First-principles data

LaIn2 in Imma
functional: r²SCAN
DOS within ~0.2 eV of E_F: 0.709 states/eV per atom

Fe2Pt3Ni3 in P4mm, +1% uniaxial strain along [001]
functional: PBE
calculated band-gap energy: 0.0 eV

Co2NiFe in I4/mmm
functional: PBEsol
unscreened plasma frequency along c: 6.503 eV
ρ_0λ averaged over transport directions: 6.073 10⁻¹⁶ Ω m²
in-plane ρλ product: 6.461 10⁻¹⁶ Ω m²
(ρλ)_c: 5.421 10⁻¹⁶ Ω m²

GaAlO3 in R-3, +1.5% biaxial strain in the (0001) plane
functional: MACE-MPA-0 (machine-learned potential)
E(ε) − E(0): 6.227 meV/atom
average in-plane stress (σ_xx + σ_yy)/2 (tensile > 0): 6.989 GPa

HfZrTiN3 in P3m1, +3% biaxial strain in the (0001) plane
functional: PBEsol
lattice parameter a: 3.230 angstrom
c: 7.460 angstrom
crystal density: 8.858 g/cm^3
⟨d_NN⟩: 2.219 angstrom
shortest Zr–neighbor distance in the first coordination shell: 2.257 angstrom
longest Zr bond length in the first coordination shell: 2.314 angstrom

TiO2(B), +1.5% biaxial strain in the (001) plane
functional: GFN1-xTB (tight binding)
remark: doubtful
hole effective mass (harmonic mean over directions): 3.705 m_0
measured: unstrained TiO2 (anatase, I41/amd): hole mass 0.8 m_e

InGaPSb in R3m
functional: PET-OMat-S (machine-learned potential)
remark: without LO-TO splitting
maximum zone-center phonon frequency (no LO-TO splitting): 316 cm^-1

κ-Fe3AlC in Pm-3m
functional: PBE+D2
remark: doubtful: it includes the strain energy of another functional's geometry
ΔE_f: -0.2 eV per atom

Gd12Mn6Sn in Im-3
functional: PBE+U
ΔE_f: 0.0 eV per atom

TiMo in C2/m, +1.5% uniaxial strain along [001]
functional: EAM (force field)
cell volume per atom: 17 Å³/atom

Cd3HgTe4 in Pm
functional: PBEsol
lattice parameter a: 7.507 angstrom
unit-cell parameter b: 4.584 angstrom
c: 7.913 angstrom
crystal density: 6.392 g/cm^3
⟨d_NN⟩: 2.803 angstrom
interaxial angle β in the conventional cell: 90.00 deg

Sn2SiGe3 in Imm2, -0.5% biaxial strain in the (001) plane
functional: GFN1-xTB (tight binding)
cell volume per atom: 26 Å³/atom